Simulation summary

[DD-PBE0 on HSE06 geometries] α-aluminum oxide, Ir_i, charge 0, spin 1/2, about C1 symmetry, nucleus: Ir with 5 O at 2.01 to 2.48 Å and 1 Al at 2.18 Å, part of the defect and with the most spin (remark: transition-metal guests' couplings missed their lab check; this charge is never the stable one; much of the isotropic part may be the PAW potential's error; the PAW potential made test molecules' isotropic parts too large; the orbital term is left out, and may be large; the isotropic part lacks core polarization): isotropic hyperfine constant a_iso of iridium-193 = -229 MHz